Computed values

[r2SCAN] O-deficient site (V_O) with added F close to the a-Al2O3/a-InGaZnO4 interface, 6.4 Å into the a-InGaZnO4 from interface 1 (remark: one site in one model; the defect moves or rebonds away from this site; a lower structure may be missing; not checked against measurements): energy released on binding a free F atom, with the Fermi level at the valence-band maximum of amorphous InGaZnO4 = 2.64 eV, E_bind of F (isolated-atom reference, positive = stable against loss of the atom), E_F at mid-gap of amorphous InGaZnO4 = 3.40 eV, binding energy E_b referenced to an isolated F atom, positive for a bound state, for the Fermi level at the conduction band minimum of amorphous InGaZnO4 = 4.15 eV
[harmonic transition-state theory on r2SCAN+rVV10//rev-vdW-DF2] CH2C(O)O* fragmentation step giving CH2* + CO2* on an Ni(111) slab (remark: the same calculation in rev-vdW-DF2 missed its lab check on barriers): lg(k_fwd/s⁻¹) at 200 °C = 5.8, lg(k_fwd/s⁻¹) at 300 °C = 7.1, lg(k_fwd/s⁻¹) at 400 °C = 8.1, log10 of the reverse reaction rate per site in s⁻¹ at unit coverages and 300 °C = 8.6